First-principles data

DFT-r2SCAN gives H migration by the interstitial mechanism in TiAl3 in I4/mmm (at the highest saddle for diffusion within the (001) plane, H next to 2 Al and 1 Ti) a shortest H-Al interatomic distance of 1.74 Å, a shortest H-Ti interatomic distance of 1.79 Å, a separation of the hydrogen atom from the closest ideal H-neighboring aluminum lattice site of 1.52 Å and a H jump distance of 1.42 Å. DFT-r2SCAN predicts that interstitial H in Ti2AlN in P63/mmc (another low site, H next to 3 Al and 2 Ti, 1.72 Å from the nearest ideal Al site) has a shortest H-Al interatomic distance of 1.93 Å and a shortest H-Ti interatomic distance of 2.16 Å. DFT-r2SCAN predicts that the Mo-H pair (Mo on Al's site and interstitial H) in aluminum (Al) in Fm-3m, #225 (108-site supercell, 1.75 Å apart, sharing 4 host neighbours, H beside 5 Al) has a shortest H-Al interatomic distance of 2.04 Å. DFT-r2SCAN predicts that interstitial H at the Σ11 (113)[1-10] symmetric tilt grain boundary in L12 Al3Sc (1.81 solute atoms per nm²) has a nearest-neighbor H-Al distance (shortest) of 1.74 Å, a nearest-neighbor H-Sc distance (shortest) of 1.86 Å, a hydrogen solute charge by Bader partitioning of -0.87 e and an expansion normal to the boundary relative to the clean boundary of 0.04 Å. DFT-r2SCAN gives H trapped at a vacancy of Nb in NbAl3 in I4/mmm (H next to 4 Al) a shortest H-Al interatomic distance of 2.02 Å and a d(H–V_Nb) with the vacancy at the nearest ideal Nb site of 1.68 Å. DFT-r2SCAN gives interstitial H in Ti2AlC in P6_3/mmc, #194 (most stable site, H next to 1 Al and 3 Ti) a shortest H-Al interatomic distance of 1.70 Å, a shortest H-Ti interatomic distance of 1.92 Å and a separation of the hydrogen atom from the closest ideal H-neighboring aluminum lattice site of 1.56 Å. DFT-r2SCAN predicts that H hopping between interstitial positions in titanium aluminide (TiAl) in P4/mmm, #123 (at the highest saddle for diffusion in three dimensions, H next to 2 Al and 1 Ti) (remark: run without spin, though r2SCAN would give the crystal moments) has a shortest H-Al interatomic distance of 1.73 Å, a shortest H-Ti interatomic distance of 1.83 Å, a separation of the hydrogen atom from the closest ideal H-neighboring aluminum lattice site of 1.57 Å and a H jump distance of 1.71 Å.